Within PBE, the (110) surface of Sn (space group Fm-3m) (3.4 Å film) (remark: doubtful) is found to have a density of states within about 0.2 eV of the Fermi energy of 0.657 states/eV per atom.
karrooite (magnesium dititanate) was studied in r2SCAN+rVV10, where its calculated min. direct gap equals 3.270 eV. In the lab, it shows a band gap of 3.6 eV (298 K).